1. In3GaAlN5 [R3m]: evGW0@r2SCAN calculated electronic band gap 0.97 eV